Computed values

We ran r2SCAN+rVV10 on Al₂MgSe₄ in I4̄ and found that its elastic shear modulus is 21 GPa and its elastic modulus (E) is 55 GPa.